HSE06 gives trigonal Ba$_{3}$Mg$_{4}$Zn$_{2}$Sb$_{6}$ (P31m) (remark: doubtful: it includes the strain energy of another functional's geometry) an energy of mixing from BaZn2Sb2 and BaMg2Sb2 in the P-3m1 structure of 5.611 meV/atom.